First-principles data

compound, case, theory, distance between the central Sn and the leaving N [Å], imaginary frequency magnitude [cm^-1]
the transition state in the aqueous cleavage of the Sn-N bond of SnF3-NHSn(OH)3 (a cluster model of the oxidised surface of a nitride of Sn) by water, "3 further explicit waters, in pure water, hydrolysis; at this point: Sn-N breaks", B3LYP-D4/C-PCM, 3.207, 112
third transition state in the aqueous cleavage of the Sn-N bond of SnF3-NHSn(OH)3 (a cluster model of the oxidised surface of a nitride of Sn) by H2O2 (keeping its O-O bond), "3 further explicit waters, etchant at 1 mol/L, a path on which the metal first binds the new group; at this point: Sn-N breaks", B3LYP-D4/C-PCM, 3.167, 81